Computed values

* LiCaCoH6 [F-43m], (110) surface, 9.4 Å film: DFT (LDA) computed lowest direct band-gap energy E_dir 1.770 eV